With DFT (r2SCAN), we obtain for Ca4Y2Mg3Al9 (R-3m, no. 166) a total magnetic moment per atom of 0.00 μB per atom. Calculations on AgNiF3 (P63/mmc, no. 194) with DFT (PBE) yield a total magnetic moment per atom of 0.00 μB per atom. With DFT (r2SCAN), we obtain for Ca2CoH5 (I4mm, no. 107) a mass per unit volume of 2.79 g/cm3, an energy relative to competing phases of 19 meV/atom and a cohesive energy per atom of 3.13 eV per atom. With hybrid DFT (HSE06), we obtain for AgCdF5 (P-1, no. 2) a theoretical energy gap of 2.70 eV. With DFT (r2SCAN), we obtain for FrLiMgI4 (P4/nbm, no. 125) a total magnetic moment per atom of 0.00 μB per atom. With DFT (r2SCAN), we obtain for VRhPt (Cmcm, no. 63) a mean atomic volume of 13.9 Å^3/atom. With DFT (r2SCAN), we obtain for Pd2TlSb (P-6m2, no. 187) a mass per unit volume of 10.71 g/cm3, a cohesive energy per atom of 3.51 eV per atom and a DOS at EF of 0.49 per eV per atom. Calculations on Sc6Rh8Pt8Si7 (Fm-3m, no. 225) with DFT (r2SCAN) yield a ΔEf of -1.02 eV per atom. With r²SCANh, we obtain for Ra2AcBiO6 (R-3) a mean atomic volume of 18.1 Å^3/atom. With r²SCAN+rVV10, we obtain for CsCoCl3 (cesium cobalt trichloride) (P63/mmc, no. 194) a degree of spin polarisation of a current flowing in the best direction of 0.0 %, a maximal altermagnetic spin-splitting energy of 0.00 eV, an average altermagnetic (AM) splitting of opposite-spin bands of 0.000 eV and a stabilization energy of the best altermagnetic state over the best non-altermagnetic state of -413.0 meV per magnetic atom. With DFT (r2SCAN), we obtain for LuTaO4 (lutetium tantalate) (I41/amd, no. 141) a total magnetic moment per atom of 0.00 μB per atom. With r²SCAN+U, we obtain for Mn3O5(OH) (Pmn21, no. 31) a ΔEf of -1.75 eV per atom.